{"formula": "rhombohedral ordered Mg0.8Zn0.2Se", "sg": "R3m", "xc": "SevenNet-l3i5 (machine-learned potential)", "shear modulus (Hill average) [GPa]": 18.04, "Young's modulus (Hill average) [GPa]": 47.80, "elastic constant C11 [GPa]": 73.93, "elastic constant C12 [GPa]": 32.81, "elastic constant C13 [GPa]": 28.66, "elastic constant C33 [GPa]": 80.71}
{"formula": "tetragonal P1 Si1 Ta1", "sg": "P4/nmm", "xc": "MACE-MPA-0 (machine-learned potential)", "shear modulus (Hill average) [GPa]": 93.53, "Young's modulus (Hill average) [GPa]": 233.4, "elastic constant C11 [GPa]": 253.7, "elastic constant C12 [GPa]": 102.4, "elastic constant C13 [GPa]": 94.54, "elastic constant C33 [GPa]": 301.1}
{"formula": "tetragonal ordered ThNI0.75Br0.25", "sg": "I4mm", "xc": "PET-MAD-S 1.6 (machine-learned potential)", "shear modulus (Hill average) [GPa]": 22.89, "Young's modulus (Hill average) [GPa]": 53.34, "elastic constant C11 [GPa]": 139.4, "elastic constant C12 [GPa]": 9.83, "elastic constant C13 [GPa]": 5.62, "elastic constant C33 [GPa]": 17.18}
{"formula": "tetragonal Cd2 Ru1", "sg": "P4/mmm", "xc": "hybrid DFT (HSE06)", "shear modulus (Hill average) [GPa]": 40.05, "Young's modulus (Hill average) [GPa]": 104.7, "elastic constant C11 [GPa]": 169.0, "elastic constant C12 [GPa]": 17.35, "elastic constant C13 [GPa]": 71.90, "elastic constant C33 [GPa]": 165.2}